Simulation summary

Compound & Symmetry & Case & Functional & Remark & Result \\
\hline
1T-NiTe2 & P-3m1 & - & HSE12s & doubtful: it includes the strain energy of another functional's geometry & energy relative to the R-3m structure -21.30 meV/atom \\
tetragonal K2MnBr4 & I4/mmm & lattice parameters set to Rb2MnBr4 values & DFT-HSE06 & - & elastic constant C44 5.50 GPa; largest spin moment on one atom 4.689 μB; Poisson's ratio (Hill average) 0.264; longitudinal speed of sound in a polycrystal 2.692 km/s; transverse speed of sound in a polycrystal 1.526 km/s; elastic Debye temperature 153.7 K \\
tetragonal Zn2SnSiBi4 & I-4 & - & DFT-HSE06 & doubtful: it includes the strain energy of another functional's geometry & energy of formation 0.11 eV/atom \\
MoS2 & P-6m2 & - & evGW@r2SCAN & - & theoretical smallest direct gap 2.381 eV; median energy of the optical transitions 4.984 eV \\
UCo4Al & F-43m & - & rMS-RPBEl & - & energy of formation -0.17 eV/atom \\
trigonal Pd2AuTe6 & P-31m & +2.4% (0001) biaxial strain & DFT-PBEsol & - & volume 24.8 Å³/atom \\
tetragonal Al5SiS4 & I4/m & - & PET-OMAD-S (machine-learned potential) & - & lowest optical phonon at the zone centre (negative if imaginary) 96.57 cm⁻¹ \\
argyrodite Li6PSe5Cl & - & - & LAK & - & energy of formation -1.08 eV/atom \\